At the r2SCAN+rVV10 level, tetragonal ZnPbSb2 [I-42d, tetragonal] shows a shear modulus G of 21 GPa and a Young's modulus of 54 GPa. At the r2SCAN with the RPA's correction level, V_{O}[0] in trigonal Cu2GaAlO4 [P-3m1, trigonal] shows a formation energy of a neutral O vacancy including the random phase approximation correction of 5.14 eV. According to r2SCAN, monoclinic Na3ZrTaSi3O12 [Cc, monoclinic] has an atomic volume of 13.1 A^3/atom. According to r2SCAN+rVV10, monoclinic Rb2TeSe4 [C2/m, monoclinic] has a heat of formation of -0.75 eV atom⁻¹. At the r2SCAN level, tetragonal hafnium germanate [I41/amd, tetragonal] shows an area-weighted mean surface energy from the Wulff construction of 1.25 J m-2, a Wulff area ratio A_{hkl}/A_total for the dominant form of 53 %, an ECS flatness of 1, an equilibrium crystal shape (ECS) elongation of 1.568, a particle sphericity from the Wulff construction of 0.87 and a nanoparticle formation energy (size 5 nm) of -2.683 eV atom⁻¹. According to r2SCAN+rVV10, rhombohedral Pd3S8 [R-3, rhombohedral] has an atomic volume of 18.0 A^3/atom. According to the study of a defect (r2SCAN+rVV10, against HSE06's band edges), H_{i} in orthorhombic Ag2SnTe2Se [Cmc21, orthorhombic] has a defect formation enthalpy at mid-gap E_F under the growth conditions most favourable to the defect of 1.32 eV. According to r2SCAN, KLaSiO4 [Pnma] has a volumetric mass density of 4.61 g/cm3, a signed distance to the hull of all other phases (positive above) of -32 meV atom⁻¹ and a cohesive energy E_c of 6.17 eV atom⁻¹.